Calculated properties

LDA gives Ti3Hf2CN4 [No. 166] a DOS near EF (about ±0.2 eV) of 0.373 states/eV per atom. GGA-PBEsol predicts that Ru5Co4Ni [P4/mmm] (on the lattice of Fe5Co4Ni) (remark: doubtful) has a DOS near EF (about ±0.2 eV) of 1.516 states/eV per atom and a spin polarization around the Fermi energy of -47.93 %. revTPSS gives HfCl3 [No. 193] (pressure: 1 GPa) (remark: doubtful) a DOS near EF (about ±0.2 eV) of 0.353 states/eV per atom. GGA-PBE gives a two-dimensional crystal of IrAsI (both in-plane lattice constants changed by +1.5%) a DOS near EF (about ±0.2 eV) of 0.804 states/eV per atom.